r2SCAN+rVV10 gives La$_3$SiSb (Cmmm) a mean Bader atomic volume of lanthanum of 27.3 Å3, a mean Bader atomic volume of silicon of 33.1 Å3 and a mean Bader atomic volume of antimony of 38.7 Å3.

r²SCAN gives ZrNiRhGa (I$\bar{4}$m2) a mean Bader atomic volume of zirconium of 12.6 Å3, a mean Bader atomic volume of nickel of 13.9 Å3, a mean Bader atomic volume of rhodium of 18.7 Å3 and a mean Bader atomic volume of gallium of 14.1 Å3.

r²SCAN predicts that V$_2$Pd$_4$Pt$_3$ (C2/m) has a mean Bader atomic volume of vanadium of 9.6 Å3, a mean Bader atomic volume of palladium of 15.0 Å3 and a mean Bader atomic volume of platinum of 17.4 Å3.

r²SCAN gives In$_2$Zr$_3$OF$_{12}$ (R$\bar{3}$m) a mean Bader atomic volume of indium of 28.5 Å3, a mean Bader atomic volume of zirconium of 9.4 Å3, a mean Bader atomic volume of oxygen of 12.8 Å3 and a mean Bader atomic volume of fluorine of 13.3 Å3.

r²SCAN gives Mg$_3$Co$_2$In$_7$ (C2/c) a mean Bader atomic volume of magnesium of 7.9 Å3, a mean Bader atomic volume of cobalt of 20.4 Å3 and a mean Bader atomic volume of indium of 27.3 Å3.

r²SCAN gives Sr2Pd6P3 (P-62m) a mean Bader atomic volume of strontium of 16.8 Å3, a mean Bader atomic volume of palladium of 18.7 Å3 and a mean Bader atomic volume of phosphorus of 18.0 Å3.

r²SCAN predicts that Y$_7$Co$_6$Sn$_{23}$ (P$\bar{3}$m1) has a mean Bader atomic volume of yttrium of 16.3 Å3, a mean Bader atomic volume of cobalt of 15.9 Å3 and a mean Bader atomic volume of tin of 25.7 Å3.

r²SCAN predicts that Rb$_2$KCuF$_6$ (I4/m) has a mean Bader atomic volume of rubidium of 26.0 Å3, a mean Bader atomic volume of potassium of 17.2 Å3, a mean Bader atomic volume of copper of 6.9 Å3 and a mean Bader atomic volume of fluorine of 15.3 Å3.

r²SCAN predicts that Hf$_5$Ru$_6$Sb (Immm) has a mean Bader atomic volume of hafnium of 12.7 Å3, a mean Bader atomic volume of ruthenium of 19.8 Å3 and a mean Bader atomic volume of antimony of 18.5 Å3.

r2SCAN+rVV10 predicts that Na2USnTe4 (P2/m) has a mean Bader atomic volume of sodium of 10.3 Å3, a mean Bader atomic volume of uranium of 23.2 Å3, a mean Bader atomic volume of tin of 25.2 Å3 and a mean Bader atomic volume of tellurium of 46.9 Å3.

r²SCAN gives Cs$_3$Ca$_2$CdF$_9$ (P$\bar{3}$m1) a mean Bader atomic volume of cesium of 32.2 Å3, a mean Bader atomic volume of calcium of 11.5 Å3, a mean Bader atomic volume of cadmium of 14.0 Å3 and a mean Bader atomic volume of fluorine of 15.6 Å3.

r²SCAN predicts that Ag$_4$ZnAl$_3$ (I4/mmm) has a mean Bader atomic volume of silver of 19.3 Å3, a mean Bader atomic volume of zinc of 14.4 Å3 and a mean Bader atomic volume of aluminum of 12.4 Å3.